YScGa2N4 in P4mm / PET-OMat-S (machine-learned potential) / E_f -0.88 eV per atom
hexagonal Ag2O / GGA-PBEsol / elastic stiffness c13 125.8 GPa / elastic stiffness c33 217.9 GPa / elastic stiffness c44 40.58 GPa / Poisson's ratio from the Hill-averaged bulk and shear moduli 0.393 / longitudinal acoustic velocity (polycrystalline average) 4.177 km s⁻¹ / polycrystalline transverse sound velocity 1.753 km s⁻¹
TaWAl6 in Cmmm / PET-OMat-S (machine-learned potential) / V/N 15.6 Å³/atom
LiZnP in F-43m, -1.5% uniaxial strain along [001], other dimensions held / GGA-PBEsol / total energy per atom referenced to zero strain 1.665 meV atom⁻¹ / uniaxial stress (tension positive) -2.094 GPa